Computed values

H1 Rb1 Sn1 [P2₁/m]; PBEsol+SOC; B0: 14 GPa
Al1 As6 B2 Ga1 In2 [P1]; PBEsol; B0: 78 GPa